According to PET-OMat-S (machine-learned potential), TiTaGe (I4/mmm, no. 139) has a volume of 17 Å³ per atom.
According to PET-MAD-S 1.6 (machine-learned potential), Ta$_3$NbAs$_2$P$_2$ (Cm, no. 8) has a volume of 17 Å³ per atom.